First-principles data

r2SCAN gives MoNbTi in Pmn21 a net magnetic moment μ of 0.00 μB per atom. r2SCAN gives Cr3Al5Mn4O16 in P2 a maximum local magnetic moment of 3.95 μB, a magnetic polarization J of 0.04 T and an energetic preference for ferromagnetism over the lowest-lying alternative ordering of -39 meV per magnetic atom. r²SCAN+U gives FeNaF4 in P21212 a maximum local magnetic moment of 4.03 μB, a magnetic polarization J of 0.00 T and an energetic preference for ferromagnetism over the lowest-lying alternative ordering of -52 meV per magnetic atom. r²SCAN+U+rVV10 predicts that K2CoCl6 in Fm-3m has a volume of 23.4 Å^3/atom. PBE predicts that AlSrLiP2 in P21/c has a volume of 21.2 Å^3/atom. r2SCAN predicts that Ba2(BO3)(NO3) in Pmmn has an energy relative to competing phases of 49 meV atom⁻¹. PBE0 predicts that WCsF7 in R3m has a volume of 19.1 Å^3/atom. r2SCAN predicts that ReK2OF4 in P4/mmm has a maximum local magnetic moment of 1.16 μB, a magnetic polarization J of 0.00 T and an energetic preference for ferromagnetism over the lowest-lying alternative ordering of -335 meV per magnetic atom.